Calculated properties

* MgLi$_2$Br$_4$ (Cmmm, #65), Cu atom occupying a Mg lattice site: r2SCAN with HSE06 band edges no. of unpaired electrons for defect charge +1 2, no. of unpaired electrons for defect charge 0 1, no. of unpaired electrons for defect charge -1 0.00, no. of unpaired electrons for defect charge -3 0.00
* AgSrAsO$_4$ (Cmcm, #63), Mo atom occupying an As lattice site, chemical potentials set by the host's decomposition products: r2SCAN with HSE06 band edges (remark: further charges may be stable) charge-state +1 formation energy (E$_F$ at the VB maximum) -0.69 eV, charge-state 0 formation energy (E$_F$ at the VB maximum) 1.92 eV, charge-state -1 formation energy (E$_F$ at the VB maximum) 5.43 eV